Simulation summary

CdMg2Se3 (space group Cc, monoclinic) | PBEsol, with HSE06's band energies | acoustic-phonon share of the inverse hole mobility 1/μh (nearest 5%) 10 % | hole momentum relaxation time 14 fs | mobility of holes along the most favourable axis, computed using full matrix elements 26 cm2/V·s | abs(S) at nh = 10¹⁸ cm⁻³ (same model) 520 μV/K | density of states effective mass m*d of holes from HSE06 bands 1.49 m_e | p-type weighted mobility μp(md*/m0)^(3/2) 39 cm2/V·s
MgLiNaS2 (space group P3m1, trigonal) | PBEsol, with HSE06's band energies | acoustic-phonon share of the inverse hole mobility 1/μh (nearest 5%) 5 % | hole momentum relaxation time 5 fs | c-axis hole mobility (tetragonal, trigonal or hexagonal crystal) 1 cm2/V·s | mobility of holes along the most favourable axis, computed using full matrix elements 6 cm2/V·s | abs(S) at nh = 10¹⁸ cm⁻³ (same model) 580 μV/K | density of states effective mass m*d of holes from HSE06 bands 2.45 m_e
Al3CuP2Se2 (space group P-4m2, tetragonal) | PBEsol, with HSE06's band energies | acoustic-phonon share of the inverse hole mobility 1/μh (nearest 5%) 5 % | hole momentum relaxation time 31 fs | c-axis hole mobility (tetragonal, trigonal or hexagonal crystal) 35 cm2/V·s | mobility of holes along the most favourable axis, computed using full matrix elements 61 cm2/V·s | abs(S) at nh = 10¹⁸ cm⁻³ (same model) 510 μV/K | density of states effective mass m*d of holes from HSE06 bands 1.40 m_e
InS (space group P63/mmc), carriers: holes | PBEsol, with HSE06's band energies | acoustic-phonon share of the inverse hole mobility 1/μh (nearest 5%) 5 % | density of states effective mass m*d of holes from HSE06 bands 1.25 m_e
AlSe (space group P6_3/mmc, hexagonal) | PBEsol, with HSE06's band energies | acoustic-phonon share of the inverse hole mobility 1/μh (nearest 5%) 5 % | hole momentum relaxation time 18 fs | c-axis hole mobility (tetragonal, trigonal or hexagonal crystal) 140 cm2/V·s | mobility of holes along the most favourable axis, computed using full matrix elements 140 cm2/V·s | abs(S) at nh = 10¹⁸ cm⁻³ (same model) 470 μV/K | density of states effective mass m*d of holes from HSE06 bands 1.37 m_e
chalcopyrite MgGeP2 | PBEsol, with HSE06's band energies | acoustic-phonon share of the inverse hole mobility 1/μh (nearest 5%) 10 % | hole momentum relaxation time 84 fs | c-axis hole mobility (tetragonal, trigonal or hexagonal crystal) 430 cm2/V·s | mobility of holes along the most favourable axis, computed using full matrix elements 430 cm2/V·s | abs(S) at nh = 10¹⁸ cm⁻³ (same model) 340 μV/K | density of states effective mass m*d of holes from HSE06 bands 0.44 m_e
AlS (space group P63/mmc) | PBEsol, with HSE06's band energies | acoustic-phonon share of the inverse hole mobility 1/μh (nearest 5%) 5 % | hole momentum relaxation time 12 fs | c-axis hole mobility (tetragonal, trigonal or hexagonal crystal) 74 cm2/V·s | mobility of holes along the most favourable axis, computed using full matrix elements 74 cm2/V·s | abs(S) at nh = 10¹⁸ cm⁻³ (same model) 570 μV/K | density of states effective mass m*d of holes from HSE06 bands 3.45 m_e
molybdenite (MoS2) (space group P6_3/mmc, hexagonal) | PBEsol, with HSE06's band energies | acoustic-phonon share of the inverse hole mobility 1/μh (nearest 5%) 60 % | hole momentum relaxation time 170 fs | c-axis hole mobility (tetragonal, trigonal or hexagonal crystal) 240 cm2/V·s | mobility of holes along the most favourable axis, computed using full matrix elements 500 cm2/V·s | abs(S) at nh = 10¹⁸ cm⁻³ (same model) 400 μV/K | density of states effective mass m*d of holes from HSE06 bands 0.71 m_e